{"compound": "PbSrCu2Lu2S6", "space_group": "Amm2", "system": "-0.75% [100] uniaxial strain", "method": "HISS", "theoretical band gap [eV]": 3.0}
{"compound": "WY2O6", "space_group": "C2/m", "method": "WC", "theoretical band gap [eV]": 2.2}
{"compound": "GaIn6P7", "space_group": "R3", "method": "GW (G₀W₀@r2SCAN)", "theoretical band gap [eV]": 1.5}
{"compound": "Ca4SbBr5", "space_group": "C2/m", "system": "+3% [010] uniaxial strain", "method": "PBEsol+D3(BJ)", "theoretical band gap [eV]": 1.7}
{"compound": "C2H5NO2", "space_group": "P1", "system": "at 4 GPa", "method": "DSH", "theoretical band gap [eV]": 9.1}
{"compound": "Ti6CSb", "space_group": "R-3", "method": "DFT-PBEsol", "theoretical band gap [eV]": 0.0}
{"compound": "SnCu3O4", "space_group": "Fmm2", "method": "BEEF-vdW", "theoretical band gap [eV]": 0.0}
{"compound": "Fe2Co3MnNi2", "space_group": "Cmmm", "method": "HISS", "remark": "not the ground state", "theoretical band gap [eV]": 0.0}
{"compound": "Pd3C", "space_group": "R-3c", "system": "cell parameters taken from Ni3C", "method": "MVS", "theoretical band gap [eV]": 0.0}
{"compound": "HfFeBC", "space_group": "P4/nmm", "system": "+4.5% biaxial strain in the (001) plane, other dimensions held", "method": "PBEsol+DMFT", "remark": "not the ground state", "theoretical band gap [eV]": 0.0}
{"compound": "PdMnP", "space_group": "P-62m", "system": "up-up-down magnetic order", "method": "DFT-PBEsol", "theoretical band gap [eV]": 0.0}
{"compound": "LaMg4Sr3", "space_group": "P4/mmm", "system": "cell parameters taken from Ba3Mg4La", "method": "DFT-HSE06", "theoretical band gap [eV]": 0.0}
{"compound": "Y2Se3", "space_group": "P-3m1", "system": "[1-100]–[0001] shear strain: +1.5%", "method": "GW (G₀W₀@PBEsol)", "theoretical band gap [eV]": 1.9}
{"compound": "Cu2BaO2", "space_group": "I41/amd", "system": "cell parameters taken from SrCu2O2", "method": "r2SCAN+D4", "theoretical band gap [eV]": 1.6}
{"compound": "Li2Si3O7", "space_group": "Pbcm", "system": "+1.6% uniaxial strain along [100], other dimensions held", "method": "DD-r2SCANH", "theoretical band gap [eV]": 9.8}
{"compound": "PtTa3", "space_group": "Cmmm", "system": "at 8 GPa", "method": "MGGAC", "theoretical band gap [eV]": 0.0, "observed": "PtTa3 (A15, Pm-3n) at ambient pressure: band gap = 0 eV (a metal, no gap)"}
{"compound": "GePbC", "space_group": "I41md", "method": "HSE12", "theoretical band gap [eV]": 0.0}
{"compound": "CrV2Ti", "space_group": "Fm-3m", "method": "HISS", "theoretical band gap [eV]": 0.0}
{"compound": "Ta2Ti2Cu3", "space_group": "P3m1", "method": "WC", "theoretical band gap [eV]": 0.0}
{"compound": "Al3Sb2As", "space_group": "Cmcm", "system": "-2.4% [001] uniaxial strain", "method": "DFT-PBEsol", "theoretical band gap [eV]": 0.0}
{"compound": "Al5Co4Mn", "space_group": "P4/mmm", "method": "DFT (LDA)", "theoretical band gap [eV]": 0.0}
{"compound": "FeLuGe2", "space_group": "Cmcm", "method": "DFT-PBEsol", "theoretical band gap [eV]": 0.0}
{"compound": "AgBC4N4", "space_group": "P-43m", "method": "GW (G₀W₀@HSE06)", "theoretical band gap [eV]": 8.0}
{"compound": "ZnLuPO", "space_group": "R-3m", "system": "+1.2% [0001] uniaxial strain", "method": "DFT-r2SCAN", "theoretical band gap [eV]": 1.3}